Calculated properties

formula; symmetry; system; method; remark; result
InAl2GaAsPSb2; P1; 2 + 2 superlattice; MN15; doubtful: differences from other cells or methods may come from unequal k-meshes, smearings or other settings; calculated E_gap 2.64 eV
Na2TiCrSe4; P2/m; -; DFT (LDA); -; "density of states N(E) averaged over approximately EF ± 0.4 eV 0.507 states/eV per atom; spin polarization around the Fermi energy 52.83 %; maximum spin magnetic moment on a single atom 3.088 Bohr magnetons"
TaNbS4; R3m; 1 + 1 superlattice; r2SCAN+D3(BJ); -; "density ρ 5.787 g/cm3; mean distance to the closest neighbouring atom 2.468 Å; lattice parameter along the a axis 3.343 Å; c 35.77 Å; mean separation ⟨d⟩ between tantalum and its 6 closest neighbors 2.470 Å; mean separation ⟨d⟩ between niobium and its 6 closest neighbors 2.466 Å"
Eu2Li2Te2HF; P21/m; 2 + 2 superlattice; DFT-r2SCAN; -; formation energy -1.86 eV per atom